Calculated properties

CSi (F-43m), Ta_Si at the C-core Lomer edge dislocation, Burgers vector 1/2⟨110⟩, line along ⟨110⟩, glide plane (001), core structure: 5/7 ring, one defect per 12.3 Å of line
functional: dielectric-dependent r²SCAN hybrid on r²SCAN geometries
remark: the same calculation in r2SCAN missed its lab check in Si; the crystal between the cell's cores is strongly sheared
binding energy to the dislocation in charge state +1 (positive = attractive): 1.36 eV

GaN (P63mc), Sn on Ga's site at the perfect basal screw dislocation, Burgers vector 1/3⟨11-20⟩, line along ⟨11-20⟩, core structure: shuffle set, in the middle of a six-membered ring, one defect per 12.7 Å of line
functional: HSE06 on r²SCAN geometries
remark: the same calculation in r2SCAN missed its lab check in Si
dislocation binding energy for a Fermi level 0.16 eV above the valence band maximum, positive if attractive: 0.53 eV
dislocation binding energy for a Fermi level 2.98 eV above the valence band maximum, positive if attractive: 0.53 eV

GaAs (F-43m), Si on Ga's site at the As core of the Lomer edge dislocation, Burgers vector 1/2⟨110⟩, line along ⟨110⟩, glide plane (001), core structure: 5/7 ring, one defect per 16.0 Å of line
functional: r²SCAN
remark: this method missed its lab check in Si; includes the potential of a charged line, which depends on the cell; the crystal between the cell's cores is strongly sheared
dislocation binding energy for a Fermi level 0.24 eV above the valence band maximum, positive if attractive: 0.23 eV
dislocation binding energy for a Fermi level 0.37 eV above the valence band maximum, positive if attractive: 0.23 eV

InP (F-43m), gallium on the indium sublattice at the In-core 30° Shockley partial dislocation, Burgers vector 1/6⟨112⟩, line along ⟨110⟩, glide plane (111), core structure: glide set, with its core atoms paired along the line, one defect per 16.7 Å of line
functional: r²SCAN
remark: this method missed its lab check in Si
binding energy to the dislocation in charge state 0 (positive = attractive): 0.14 eV

Si (Fd-3m), substitutional Cr on the Si site at the 90° Shockley partial dislocation, Burgers vector 1/6⟨112⟩, line along ⟨110⟩, glide plane (111), core structure: glide set, with the single-period reconstruction, one defect per 15.4 Å of line
functional: HSE06 on r²SCAN geometries
remark: the same calculation in r2SCAN missed its lab check
defect–dislocation binding energy at midgap EF, q = -1 at the core and q = 0 in the bulk, positive for attraction: 1.28 eV
binding energy to the dislocation in charge state 0 (positive = attractive): 1.13 eV
binding energy to the dislocation in charge state -1 (positive = attractive): 1.58 eV

Ta (Im-3m), substitutional Au on the Ta site at the 1/2⟨111⟩ 71° mixed dislocation, b = 1/2⟨111⟩, line direction ⟨111⟩, slip plane (110), defect spacing of 8.5 Å along the line
functional: GGA-PBEsol
remark: the same calculation in r2SCAN missed its lab check
binding energy to the dislocation (positive = attractive): 0.13 eV

Au (Fm-3m), Hf_Au at the 60° 1/2⟨110⟩ dislocation, b = 1/2⟨110⟩, line direction ⟨110⟩, slip plane (111), defect spacing of 8.7 Å along the line
functional: r²SCAN on PBEsol geometries
remark: this method missed its lab check in other metals; only the best place tried, as it's hardly bound or is repelled
binding energy to the dislocation (positive = attractive): -0.03 eV

GaSb (F-43m), B on Ga's site at the Sb core of the 90° Shockley partial, Burgers vector 1/6⟨112⟩, line along ⟨110⟩, glide plane (111), core structure: glide set, with the double-period reconstruction, one defect per 17.3 Å of line
functional: r²SCAN
remark: this method missed its lab check in Si
dislocation binding energy for a Fermi level 0.07 eV above the valence band maximum, positive if attractive: 0.34 eV
dislocation binding energy for a Fermi level 0.35 eV above the valence band maximum, positive if attractive: 0.66 eV